Simulation summary

When the gas-phase dissociative electron attachment e⁻ + CrO2HEt → CrO2H⁻ + C2H5 is calculated with CCSD(T)//ωB97X-D3(BJ) (remark: not checked against measurements; some of this molecule's thresholds have a large triples correction), the thermochemical reaction threshold ΔE(0 K) is -0.14 eV.
We ran DD-PBE0 on HSE06 geometries on interstitial Fe in monoclinic HfO2 (space group P21/c) (charge +2, spin 2, about Ci symmetry, nucleus: Hf with 7 O at 2.04 to 2.24 Å and 1 Fe at 2.54 Å, 2.54 Å from the atom with the most spin, mean of 2 alike) (remark: hardly checked against measurements for such a metal; the isotropic part lacks core polarization) and found that its Hf-177 isotropic HFCC is -4.02 MHz and its ¹⁷⁷Hf anisotropic hyperfine parameter b (A∥ = a + 2b) is -0.24 MHz.
When gaseous BI2⁻ (singlet, anion of: boron diiodide) is calculated with ωB97X-D3(BJ), the harmonic normal-mode frequency no. 1 of 3 counted from the lowest is 97 cm^-1, the harmonic normal-mode frequency no. 2 of 3 counted from the lowest is 379 cm^-1 and the harmonic normal-mode frequency no. 3 of 3 counted from the lowest is 405 cm^-1.
When an Ag_Ga center in wurtzite gallium nitride (space group P6₃mc) (net spin 2 μB at charge 0 and 1 μB at charge -1) is calculated with HISS (remark: such barriers missed their lab check, and real ones can be far lower), the Marcus-theory energy barrier to hole capture, initial charge -1 is 0.58 eV.
We ran r2SCAN-D4//ωB97X-D3(BJ) on the gas-phase dissociative electron attachment e⁻ + WCl5(OEt) → WCl5 + OEt⁻ (remark: not checked against measurements) and found that its thermochemical reaction threshold ΔE(0 K) is 1.46 eV.
When the reaction Si-O + H2O → Si-OH + H-O of one molecule with one Si-O bond in Si₄₂C₁₀O₆₄ model of amorphous silicon oxycarbide containing 9 at.% carbon and no hydrogen (at one 1.61 Å bond picked as typical, with the attacked Si bonded to 4 O, and the leaving O to 2 Si at an angle of 129° to the bond) is calculated with transition-state theory on r2SCAN+rVV10 (remark: not checked against measurements; the glass is a bond-switching model; the attacked bond doesn't fully break; no tunnelling or back reaction), the lg A at 25 °C (prefactor A in s⁻¹, incl. ZPVE contribution) is 12.7, the log10(k/s⁻¹) at 400 °C, with the molecule already next to the bond is -1.4, the base-10 logarithm of the per-bond reaction rate in s⁻¹ under equilibrium with the gas phase (p = 1 bar, T = 400 °C) is -4.6, the lg A at 400 °C (prefactor A in s⁻¹, incl. ZPVE contribution) is 11.7, the log10(k/s⁻¹) at 900 °C, with the molecule already next to the bond is 3.8 and the base-10 logarithm of the per-bond reaction rate in s⁻¹ under equilibrium with the gas phase (p = 1 bar, T = 900 °C) is -0.3.
We ran RPBE on the (201)[010] symmetric tilt grain boundary in θ-CuAl2 (remark: not checked against measurements; sensitive to the k-points) and found that its interfacial energy of the grain boundary is 0.201 J/m^2.
When Rh₂Si (space group Pnma) ((001) top surface, current in that plane and perpendicular to [010], single crystal with fully diffuse surfaces) is calculated with r2SCAN + a Boltzmann size-effect model (remark: not checked against measurements; its bulk resistivity comes from a calculation that missed its lab check), the resistivity at 295 K for a film thickness of 5 nm is 74.5 μΩ cm, the resistivity at 295 K for a film thickness of 10 nm is 67.3 μΩ cm and the resistivity at 295 K for a film thickness of 20 nm is 63.6 μΩ cm.